1. bare Ge(100) in the p(2×2) buckled-dimer reconstruction, O atom (bonded to C and Si, and to Ge of the surface) of intact adsorbed SiMe3(OMe), adsorbed at an areal density of 0.78/nm²: r²SCAN+rVV10 length of the O–C bond 1.45 angstrom, length of the O–Si bond 1.72 angstrom, adsorbate–surface O–Ge bond length 2.10 angstrom, height z (z = 0 at the top heavy atom of the adsorbate-free surface) 1.2 angstrom
2. Ru(0001)-(2×2) with 0.25 ML of O in hcp sites, O atom (bonded to C, and to Ru of the surface; accepting an H bond from O) of intact adsorbed 2,2,6,6-tetramethyl-3,5-heptanedione (enol), adsorbed at an areal density of 0.57/nm²: r²SCAN+rVV10 length of the O–C bond 1.27 angstrom, adsorbate–surface O–Ru bond length 2.48 angstrom, r(H···A) as hydrogen-bond acceptor from O–H 1.52 angstrom, height z (z = 0 at the top heavy atom of the adsorbate-free surface) 1.3 angstrom
3. bare GaAs(110), O atom (bonded to C, and to Ga of the surface) of intact adsorbed HCOOH, coverage 0.74 per nm²: r²SCAN+rVV10 length of the O–C bond 1.22 angstrom, adsorbate–surface O–Ga bond length 2.06 angstrom, height z (z = 0 at the top heavy atom of the adsorbate-free surface) 1.0 angstrom
4. clean anatase TiO2(101) surface, O atom (in C9H21O3Ti; bonded to C and Ti, and to Ti of the surface; one of 2 alike) of the adsorbed product of the step Ti(OiPr)4 → Ti(OiPr)3* + OiPr*, adsorbed at an areal density of 0.86/nm²: r²SCAN+rVV10 (remark: the product may have lower forms) length of the O–C bond 1.45 angstrom, length of the O–Ti bond 1.93 angstrom, adsorbate–surface O–Ti bond length 2.15 angstrom, height z (z = 0 at the top heavy atom of the adsorbate-free surface) 1.3 angstrom
5. clean monoclinic HfO2(-111) slab, O atom (in C11H10Co2O5; bonded to C; one of 3 alike) of the adsorbed product of the step CCTBA → CO* + C11H10Co2O5* (CCTBA dissociates at its Co-C bond), adsorbed at an areal density of 0.76/nm²: r²SCAN+rVV10 (remark: the product may have lower forms) length of the O–C bond 1.14 angstrom, height z (z = 0 at the top heavy atom of the adsorbate-free surface) 3.8 angstrom
6. pristine TiN (100) facet, O atom (bonded to C, and to Ti of the surface) of intact adsorbed HCHO, adsorbed at an areal density of 0.86/nm²: r²SCAN+rVV10 length of the O–C bond 1.43 angstrom, adsorbate–surface O–Ti bond length 1.82 angstrom, height z (z = 0 at the top heavy atom of the adsorbate-free surface) 1.9 angstrom
7. a-Si2N2O carrying 1.7 NH2, 3.4 OH and 3.4 NH groups per square nanometre, O atom (in C2HF3O2; bonded to C, and to Si of the surface) of reacted CF3COOH (inserted into a surface Si-N bond), adsorbed at an areal density of 0.85/nm²: r²SCAN+rVV10 (remark: one small patch, and a learned potential made the glass; the surface is metastable, as it has a lower form; other products may be lower) length of the O–C bond 1.42 angstrom, adsorbate–surface O–Si bond length 1.64 angstrom, height z (z = 0 at the top heavy atom of the adsorbate-free surface) -0.7 angstrom
8. H-covered Si(100)-p(2×1) with all dimers doubly occupied (one H per dimer Si), O atom (in C5H7NiO2; bonded to C and Ni; one of 2 alike) of the adsorbed product of the step Si-H* + Ni(acac)2 → Si-Ni(acac)* + Hacac, adsorbed at an areal density of 0.85/nm²: r²SCAN+rVV10 (remark: the product may have lower forms) length of the O–C bond 1.27 angstrom, length of the O–Ni bond 1.90 angstrom, height z (z = 0 at the top heavy atom of the adsorbate-free surface) 1.6 angstrom
9. hydroxylated m-ZrO2(-111) at a bridging OH coverage of 4.5 nm⁻², O atom (bonded to C, and to Zr of the surface; one of 2 alike) of intact adsorbed CO2, adsorbed at an areal density of 0.75/nm²: r²SCAN+rVV10 (remark: a bond of the surface opens) length of the O–C bond 1.24 angstrom, adsorbate–surface O–Zr bond length 2.41 angstrom, height z (z = 0 at the top heavy atom of the adsorbate-free surface) 0.6 angstrom
10. α-cristobalite SiO2(101) surface with 4.9 single silanol groups per nm², O atom (in C13H17O4Zr; bonded to C and O; accepting an H bond from O; one of 2 alike) of the adsorbed product of the step O-Zr(MeCp)2(OMe)* + O3 → O-Zr(MeCp)(OMe)(MeCpO3)* (earlier: Zr(MeCp)2Me(OMe) binds at O-H and loses Me as CH4), adsorbed at an areal density of 0.61/nm²: r²SCAN+rVV10 (remark: the product may have lower forms) length of the O–C bond 1.45 angstrom, bond length d(O-O) 1.47 angstrom, r(H···A) as hydrogen-bond acceptor from O–H 1.78 angstrom, height z (z = 0 at the top heavy atom of the adsorbate-free surface) 1.8 angstrom
11. bare amorphous Al2O3 substrate, O atom (in C2H3O2; bonded to C; accepting an H bond from O) of reacted acetic acid (split into C2H3O2 (on Al) and H (on O)), adsorbed at an areal density of 0.90/nm²: r²SCAN+rVV10 (remark: one small patch, and a learned potential made the glass; other products may be lower) length of the O–C bond 1.23 angstrom, r(H···A) as hydrogen-bond acceptor from O–H 1.58 angstrom, height z (z = 0 at the top heavy atom of the adsorbate-free surface) 2.5 angstrom